First-principles data

At the r2SCAN level, the AlB4Nb2Sc (0001) surface [P6_3/mmc, No. 194] shows a surface formation energy of 2.53 J/m2. According to r2SCAN, Fe7Co16BeSn7P [I4mm] has a ΔHf of -0.06 eV per atom. According to r2SCAN, the iron monoaluminide (112) surface [Imma, No. 74] has a vacuum work function of 4.59 eV. According to r2SCAN, Au3Ca2CuSi4Y2 [P-3m1, No. 164] has a D_calc of 6.78 g/cm³, a signed distance to the hull of all other phases (positive above) of 32 meV/atom, a cohesive energy per atom of 4.53 eV per atom and a total density of states (TDOS) at EF of 0.27 per eV per atom. According to r²SCAN+U, As6BBa8ClCu4O32 [Pm, No. 6] has a magnetic moment per atom of 0.00 μB/atom. According to r2SCAN, Fe2Pd [Fd-3m, No. 227] has a ΔHf of -0.01 eV per atom. At the r²SCAN+U+rVV10 level, the ferrosoferric oxide (001) surface [R-3m, No. 166] shows an ionisation energy of 4.39 eV. At the r²SCANh level, K3NiS2 [R-3c, No. 167] shows a computed VBM–CBM gap of 2.35 eV. According to r2SCAN, the La2NaS3 (01-12) surface [P-3m1, No. 164] has a surface formation energy of 0.51 J/m2. At the r²SCAN+rVV10 level, BrK2 [P6_3/mmc, No. 194] (orbitals: Br K) shows a Br s fraction of N(EF) for the isolated layer of 2 %, a Br p contribution to the monolayer DOS at the Fermi level of 5 % and a K s fraction of N(EF) for the isolated layer of 80 %. At the PBEsol level, sodium tetratitanate [P-3c1, No. 165] shows a computed smallest direct gap of 3.17 eV. At the r²SCAN+U level, InMnO4P [Pna2_1, No. 33] shows a ΔHf of -2.12 eV per atom.